Simulation summary

La2MoO6 [P-3c1], (0001) surface | r²SCAN | ionization potential 5.7 eV
cubic In1 Ti1 V2 [#225] | r²SCAN | elastic shear modulus 36 GPa | Young's modulus E 97 GPa
triclinic In2 S5 Si1 [#1] | r2SCAN+rVV10 | D_calc 3.54 g/cm^3 | decomposition energy ΔE_d (compound minus competing phases) 27 meV/atom | cohesive energy E_c 3.92 eV atom⁻¹
monoclinic Sb1 Te4 Ti1 [#12] | r2SCAN+rVV10 (remark: the magnetic order is undecided) | magnetic moment 0.0 μ_B/atom
tetragonal chromium(III) tantalate (CrTaO4) [#109] | r2SCAN+U | max. atomic moment 2.44 μ_B | saturation magnetization 0.00 T | energy by which FM order is favored over the best competing order -1 meV per magnetic atom
alpha-cristobalite silicon(IV) oxide [#92] | PBE0 | computed band gap 8.2 eV [measured: SiO2 (amorphous, fused silica): band gap 9.0 eV (298 K)]
NiCoO2 [R-3m] | r2SCAN+U | D_calc 6.61 g/cm^3
orthorhombic Al1 Mn1 Si2 [#63] | PET-MAD, harmonic, on a structure that the potential relaxed and DFT didn't | wavenumber of the lowest-lying q = 0 optical phonon computed with an ML potential (negative for an unstable mode) 193 cm⁻¹ | ML-potential frequency of the top Gamma-point phonon excluding the LO shift 417 cm⁻¹ | lowest cell-doubling zone-boundary phonon frequency (MLIP, imaginary modes shown as negative) 109 cm⁻¹ | largest imaginary phonon frequency from a machine-learning potential (given as negative, 0 if none) 0 cm⁻¹ | maximum phonon frequency (machine-learning potential) 449 cm⁻¹ | MLIP-predicted mean phonon wavenumber 297 cm⁻¹
NiPdCl4 [P2/m] | r2SCAN+U | K_0 19 GPa
monoclinic La1 Mg1 Na1 O6 W1 [#7] | r²SCAN | magnetic moment 0.0 μ_B/atom
CaReSiO5 [C2/c] | r²SCAN | elastic shear modulus 51 GPa | Young's modulus E 136 GPa
orthorhombic C2 Pt1 S2 Sr5 [#63] | r²SCAN (remark: the magnetic order is undecided) | max. atomic moment 0.09 μ_B | saturation magnetization 0.08 T | magnitude of the spin polarization at the Fermi level 53 %